Crystal, Symmetry, Case, Functional, Remark, Result
the aqueous cleavage of the Si-N bond of Si(NH2)F2-N(SiH3)2 (a cluster model of silicon nitride) by acid hydrolysis with H3O⁺, -, "3 further explicit waters, etchant at 1 mol/L, associative path", ωB97M-V/C-PCM//B3LYP-D4, this method missed its lab check, "ΔG of the reactant complex vs. separated reactants (25 °C) 28.6 kJ mol⁻¹; ΔG of TS1 for Si-O bond formation at 25 °C with respect to the separate reactants 30.9 kJ mol⁻¹; ΔG of the first intermediate (adduct) vs. separated reactants at 25 °C -3.0 kJ mol⁻¹; G(INT2, adduct) − G(separated reactants) at 25 °C 4.4 kJ mol⁻¹; ΔG‡ for H transfer via TS3 measured from the separated reactants at 25 °C 26.9 kJ mol⁻¹; ΔG(INT3, adduct) vs. separated reactants at 25 °C -11.7 kJ mol⁻¹"
amorphous Si3N4 with 4.3 NH2 and 4.3 NH per nm², -, "reaction C2F3O2* + H* → CF3COOH at a full inhibitor layer of CF3COOH (bound by CF3COOH + NH2* → C2O2F3* + NH3; 3.4 per nm²), 1.16 nm² cell", optB88-vdW//r²SCAN+rVV10, r2SCAN+rVV10 missed its lab check on layers' densities and losses; its edge-sharing tetrahedra may be unusually reactive; one patch of a glass that a learned potential made; the slab has a lower form, ΔE_rxn to the separated products 3.72 eV
gas-phase reaction Mo(MeCp)(CO)(NO) + Si(OH)2(OSiH3)2 → MoH(OSi(OH)(OSiH3)2)(MeCp)(CO)(NO), -, second reactant: a molecular model of a geminal silanol; surface modeled: silica, r²SCAN-D4//ωB97X-D3(BJ), not checked against measurements, "enthalpy of activation at 298 K (singlet pathway, from separated reactants) -53.0 kJ mol⁻¹"
gaseous Ge(SH)4, -, name: tetrakis(sulfanyl)germane, ωB97M-V//ωB97X-D3(BJ), -, S 3p contribution to the orbital from which the electron is removed in vertical ionisation 100 %; RMS radius of the orbital vacated by vertical ionization 2.5 Å
gas-phase dissociative electron attachment e⁻ + B(CH2Ph)Cl2 → BCl2 + CH2Ph⁻, -, -, B2GP-PLYP-D3(BJ)//ωB97X-D3(BJ), not checked against measurements, thermochemical threshold at 0 K 3.08 eV
Ti-doped Ir Σ5 (210)[001] symmetric tilt grain boundary (fcc), -, one segregated atom for every 0.83 nm² of boundary, DFT (r2SCAN), this method missed its lab check, "segregation energy at the most stable site, relative to a substitutional site in bulk Ir (negative = favorable segregation) -0.12 eV"
monoclinic zirconia, -, "N interstitial (N_i), charge +2, spin 1/2, about C1 symmetry, nucleus: O with 1 N at 1.35 Å and 3 Zr at 2.24 to 2.46 Å, 1.35 Å from the atom with the most spin", hybrid DFT (HSE06), -, isotropic ¹⁷O hyperfine constant A_iso -17.3 MHz; ¹⁷O anisotropic hfi parameter (A∥ − a)/2 -26.8 MHz; electric quadrupole interaction constant eQV_zz/h of O-17 -11.5 MHz; asymmetry of the EFG tensor 0.19; site spin magnetisation (Voronoi-cell integration) 0.140 electrons; PAW-sphere s spin population of the atom 0.003 electrons
Ge DB backed by three Ge atoms near the Ge(001)/GeO2 interface, -, "1.5 Å into the Ge from interface 2, total charge +1, reaction: Ge-H → bare Ge + H in a nearby bond", HISS + transition-state theory with a kT/h prefactor, "one path at one site in one model; more than one step, with one saddle converged; a carrier stays in the bands, so the reacting atoms have another charge; not checked against measurements", log10 of the zero-point-energy-corrected forward reaction frequency in Hz (s⁻¹) at 125 °C -11.9; log10 of the zero-point-energy-corrected forward reaction frequency in Hz (s⁻¹) at 400 °C -1.5
amorphous InGaZnO4 (cooled at 3 K/ps), -, "O atom (bonded to 1 In, 1 Ga and 1 Zn; to 1 In and 1 Ga without the defect; 3.05 Å from the defect) at an O vacancy (charge 0; the missing O was bonded to 2 In, 1 Ga and 1 Zn; nearest metals Ga at 1.5 Å, Zn at 1.8 Å, In at 2.0 Å, In at 2.5 Å and Zn at 3.3 Å)", LAK on r²SCAN geometries, such values missed their lab check; a learned potential made the glass, nuclear quadrupole coupling constant C_Q of ¹⁷O 3.25 MHz
α-quartz SiO2, P3221, "C on O's site, charge +1, spin 1/2, about C1 symmetry, nucleus: O with 2 Si at 1.60 to 1.61 Å, 2.63 Å from the atom with the most spin", r²SCAN on HSE06 geometries, this charge is never the stable one, electric quadrupole interaction constant eQV_zz/h of O-17 -4.18 MHz; site spin magnetisation (Voronoi-cell integration) 0.022 electrons
Ga2O3 with an amorphous structure, -, "O atom (bonded to 3 Ga; 2.56 Å from the defect) at interstitial H (charge -1; as H on metal; nearest metals Ga at 1.5 Å, Ga at 2.3 Å, Ga at 3.0 Å, Ga at 3.4 Å and Ga at 3.5 Å)", LAK on r²SCAN geometries, such values missed their lab check; a learned potential made the glass; usually not the lowest form at this charge; includes a lasting rearrangement of the glass, nuclear quadrupole coupling constant C_Q of ¹⁷O 6.39 MHz
N on O's site in amorphous Ga-Zn oxide (Ga:Zn = 1:2), -, "at an O site originally bonded to Ga at 1.92 Å, Zn at 1.96 Å, Zn at 1.99 Å, Zn at 2.09 Å", hybrid DFT (HSE06), "a learned potential made the glass; not checked against measurements, and a related check on crystals missed; a single hole may be bound too weakly; one site in one model", (1+/0) donor level below the conduction band 1.19 eV; (0/1−) acceptor level below the conduction band 1.61 eV; (1+/0) donor level above the valence band 1.37 eV; (0/1−) acceptor level above the valence band 0.95 eV
the reaction Al(iPr-amd)Cl* → Al(iPr-amd)* + Cl* on Al/Ni-terminated NiAl(110), -, "iPr-amd: N,N'-diisopropylacetamidinate", harmonic transition-state theory on r²SCAN+rVV10//rev-vdW-DF2, the same calculation in rev-vdW-DF2 missed its lab check on barriers, "log10 of the forward rate coefficient in s⁻¹ at 200 °C 8.7; log10 of the forward rate coefficient in s⁻¹ at 300 °C 9.4; log10 of the forward rate coefficient in s⁻¹ at 400 °C 9.9; log10 k_b (s⁻¹ per site, unit coverages) at 300 °C 11.4"
clean (001) surface of silicon with 2×1 periodicity, -, "reaction AsH3(g) → AsH2* + H* (dissociative adsorption) at neighbouring atoms of two dimers in one row (bare Ge and bare Ge), surface supercell of 2.36 nm²", rev-vdW-DF2//r²SCAN+rVV10, "not checked against measurements; a state with two lone dangling bonds may have a lower, spin-polarized form", ΔE_rxn from the separated reactants to the product -1.25 eV
gaseous ZrBr4⁻, -, "doublet, anion of: zirconium tetrabromide", ωB97X-D3(BJ), -, center-to-ligand Zr-Br separation 2.559 Å; smallest Br–Zr–Br valence angle 102 °; maximum Br-Zr-Br angle 124 °
Si28B24N54C8H10 model of amorphous SiBCN with 8 at.% hydrogen, -, "reaction Si-C + H2 → Si-H + H-C of one molecule with one Si-C bond, representative scissile bond of 1.9 Å, attacked Si center bearing 3 N and 1 C, departing C bearing 2 B and 2 Si, angled 99°, 107° and 119° from that bond", rev-vdW-DF2 on r²SCAN+rVV10 geometries, the same calculation in r2SCAN+rVV10 missed its lab check on reaction energies; the glass is a bond-switching model; this glass's gap and easiest reactions may be those of defects, "ΔE_rxn (vs. free molecule + empty glass, negative = favourable) 0.62 eV"
monoclinic ordered Ga0.125Al0.875N, No. 8, "Ta interstitial (Ta_i), ordered alloy", DD-RSH-CAM, a lower state may be missing; this method missed its lab check on levels, "ZPL (h⁺ capture at q = +2) 3.47 eV; relaxation energy for hole capture in charge state +2 0.68 eV; ⟨ħω⟩ (h⁺ capture, initial q = +2) 83 meV; HR factor S, lower limit (h⁺ capture, charge state +2) 8.1; ΔE_b (classical, nonradiative hole capture, q = +2) 2.88 eV; photoluminescence peak energy for radiative recombination of a valence-band hole with the defect in charge state +2 2.79 eV"
gas-phase reaction Al(iPr-amd)I2 → Al(CH3)I2 + CH3CH(CH3)NC(CH3)NCHCH3, -, "iPr-amd: N,N'-diisopropylacetamidinate", ωB97M-V//PBE0-D3(BJ), "this method missed its lab check on main-group barriers; the saddle lies below the separated products; a bond opens before this saddle, over an unknown barrier", Eyring activation enthalpy at 298 K (single step) 261.7 kJ mol⁻¹
bare (001) surface of monoclinic HfO2, -, "surface Hf atom (bonded to 4 O, and to N of the adsorbate; 0.8 Å below the adsorbate-free surface's top heavy atom) beside intact adsorbed pyridine, coverage 0.95 × 10¹⁴ cm⁻²", r²SCAN ΔSCF on r²SCAN+rVV10 geometries, "its lab check passed, but had no case like this; the surface is metastable, as it has a lower form; a bond of the surface opens; less sure for a transition metal in a compound", ΔE_B(Hf 4f7/2) relative to the substrate line 0.07 eV; initial-state contribution to the Hf 4f7/2 core-level shift relative to the substrate peak -0.15 eV; final-state (screening) contribution to the Hf 4f7/2 binding energy shift from the substrate line 0.22 eV
cyclo[BBB]* on Rh(111), -, -, rev-vdW-DF2, "this method missed its lab check; some starts fell apart, so it may be short-lived", ΔE_form (ref. BH3(g) and H2(g)) -2.95 eV
ferroelectric orthorhombic (Pca2_1) HfO2 with 1.56% uncompensated oxygen vacancies (per O site), -, "(001)-oriented film, +2% biaxial strain, Hf32O63 supercell", r²SCAN+rVV10, not checked against measurements, calculated energy band gap (counting any defect levels) 2.00 eV
B-doped (10-13)[1-210] symmetric tilt grain boundary in hcp Ru, -, "interstitial solute, areal density 1.5 nm⁻²", PBEsol + Landauer transport, the same calculation in r2SCAN missed its lab check on pure metals' clean boundaries; may not be converged, solute-induced increase in specific grain boundary resistance 0.012 fΩ m²; AR 0.332 fΩ m²; mean electron reflectivity 36.8 %; specific Landauer conductance (per unit area) 1.107 ×10¹⁵ S/m²
adsorbed IrF4 on Al/Ir-terminated IrAl(110), -, -, r²SCAN+rVV10//rev-vdW-DF2, the same calculation in rev-vdW-DF2 missed its lab check on binding energies, harmonic Gibbs free energy of adsorption at 10 Pa and 200 °C -3.67 eV; harmonic Gibbs free energy of adsorption at 10 Pa and 300 °C -3.38 eV; harmonic Gibbs free energy of adsorption at 10 Pa and 400 °C -3.09 eV
rhombohedral-stacked WSe2 bilayer in the AbA BcB configuration, -, "out-of-plane pressure of 8 GPa, stacking labeled bottom to top, anions in uppercase", optB86b-vdW, not checked against measurements, valence-band maximum (VBM) vs. vacuum above the slab -4.817 eV; conduction-band minimum (CBM) measured from the upper-surface vacuum level -3.878 eV